Computed values

We ran r2SCAN meta-GGA on a vanadium-on-chromium substitution in CrRh3 (Pm-3m) (1 in 8) and found that its density of states within about 0.4 eV of the Fermi level is 0.964 states/eV per atom, its spin polarisation near the Fermi level is 23.57 %, its net spin moment of the cell is 13 μB and its largest spin moment on one atom is 2.959 μB. We ran HSE12s on the (010) surface of Au6Ag5Ge (C2/m) (8.6 Å film) and found that its calculated band gap is 0.00 eV. We ran DFT-LDA on HfZrB4 (P6/mmm) and found that its density of states within about 0.4 eV of the Fermi level is 0.091 states/eV per atom. We ran HSE06 hybrid DFT on a (0 1 0)-oriented Sr3Ir2Ga4 surface (C2/m) (6.7 Å film) and found that its calculated band gap is 0.00 eV. When the point defect Fe_Ga^× in FeGaAl (I4mm) (27-atom cell, from the pure elements) is calculated with DFT (PBEsol) (remark: doubtful), the formation energy is 0.83 eV. When the (100) surface of NiCu2Al (I-4m2) (5.4 Å film) is calculated with HSE06 hybrid DFT, the calculated band gap is 0.00 eV. When ScCr2Te4 (C2/m) is calculated with PBEsol+DMFT, the largest lasting moment of a d shell in the paramagnet is 3.584 μB and the largest instantaneous moment of a d shell is 3.772 μB. We ran r2SCAN+D4+SOC on the (100) surface of RbKS (Pnma) (12.2 Å film) and found that its ionization potential is 2.64 eV. When a (11-20)-oriented InAu2Sb surface (R-3m) (6.3 Å film) is calculated with r2SCAN meta-GGA, the mean distance to the nearest neighbour is 2.787 Å, the distance between the film's outermost nuclei is 4.442 Å and the shortest distance between two atoms is 2.750 Å. When a sheet of Ge2PtSe2Te2 is calculated with DFT-LDA, the electron affinity is 5.03 eV. When a (0 0 1)-oriented IrCo surface (I41/amd) (5.6 Å film) is calculated with HISS, the density of states within about 0.2 eV of the Fermi level is 0.370 states/eV per atom, the spin polarisation near the Fermi level is -53.71 % and the largest spin moment on one atom is 2.193 μB. When a (1 0 0)-oriented CaInO2Cl surface (C2/m) (10.8 Å film) is calculated with DFT-LDA, the ionization potential is 6.62 eV. When a (10-10) film of Co3AuSn2 (about 11 Å thick (on the ordered crystal's own axes), with Bi for the outermost Sn) is calculated with vdW-DF-cx, the work function is 4.25 eV. We ran DFT (PBEsol) on Hf2FeIn (P4/mmm) and found that its formation energy is -0.24 eV per atom. When the point defect In_Sn in Pb6Sn2S7Se (Pmmm) (1 in 4) is calculated with SevenNet-0 (machine-learned potential), the substitution energy is -0.06 eV. We ran HSE06 hybrid DFT on a (0 0 1)-oriented ScNiP surface (Pnma) (3.5 Å film) and found that its density of states within about 0.2 eV of the Fermi level is 0.462 states/eV per atom. We ran DFT (PBEsol) on a (11-20)-oriented Mg2Pd3Sn2 surface (R3m) (6.7 Å film) and found that its surface energy is 1.07 J/m². We ran MS-B86bl on a (0 1 0)-oriented WAs2 surface (Cmc21) (11.7 Å film) and found that its work function is 4.73 eV. We ran DFT (PBEsol) on Li6BiSb (C2/m) and found that its mean distance from Bi to its 11 nearest neighbours is 2.917 Å and its mean distance from Sb to its 11 nearest neighbours is 2.888 Å. When a (1 0 0)-oriented orthorhombic NiSe2 surface (9.7 Å film) is calculated with DFT (PBEsol), the density of states within about 0.2 eV of the Fermi level is 0.721 states/eV per atom. When the point defect Au_i^× in AcAuAsH (P3m1) (32-atom cell, from the pure elements) is calculated with SevenNet-0 (machine-learned potential), the formation energy is 1.32 eV. When the point defect V_La^× in Li2LaBiSe4 (P2/m) (32-atom cell) is calculated with r2SCAN meta-GGA (remark: doubtful: the moment doesn't fit the electron count, so bands are partly filled on this k-mesh), the net spin moment of the cell is 1.12 μB and the largest spin moment on one atom is 0.105 μB. When the point defect V_P^× in Al5PSb4 (I-4) (40-atom cell, from the pure elements) is calculated with r2SCAN meta-GGA (remark: doubtful: the cell's symmetry or starting geometry may have kept it from a lower structure), the formation energy is 4.43 eV. When a (11-20)-oriented NaYTl2Cl6 surface (R-3) (11.3 Å film) is calculated with SOGGA, the electron affinity is 3.07 eV. We ran AM05 on Y9Al3S2O (P-3m1) (remark: doubtful: it includes the strain energy of another functional's geometry) and found that its energy of mixing from Y3AlO and Y3AlS in the Pm-3m structure is 7.236 meV/atom. We ran r2SCAN meta-GGA on Ba4SiGe (R-3m) and found that its volume is 42.8 Å³ per atom. When a neutral Mo vacancy (next to 8 Nb) in Nb4Mo5 (P-3m1) (36-atom cell, Nb-rich) is calculated with SCAN+rVV10 (remark: doubtful: it includes the strain energy of another functional's geometry), the formation energy is 2.98 eV. When a neutral Ga vacancy (site 1 of 3) in Ga3AlN3P (Pm) (32-atom cell, from the pure elements) is calculated with DFT (PBEsol), the formation energy is 3.70 eV. We ran optB86b-vdW on a (100)-cut slab of MoFePtNi (about 7 Å thick) and found that its density of states within about 0.2 eV of the Fermi level is 1.058 states/eV per atom, its spin polarisation near the Fermi level is -16.97 % and its largest spin moment on one atom is 2.579 μB. When InNbO4 (C2) is calculated with DFT (PBEsol), the formation energy is -2.32 eV per atom. We ran DFT (PBEsol) on MnPdNi3 (Cm) and found that its lattice constant a is 4.393 Å, its lattice constant b is 2.537 Å, its lattice constant c is 10.31 Å, its density is 9.850 g/cm³, its mean distance to the nearest neighbour is 2.452 Å and its mean distance from Mn to its 12 nearest neighbours is 2.481 Å. We ran PBEsol+DMFT on Zr3VN (C2/m) and found that its largest lasting moment of a d shell in the paramagnet is 0.322 μB, its largest instantaneous moment of a d shell is 1.879 μB and its mass enhancement of the quasiparticles is 1.151.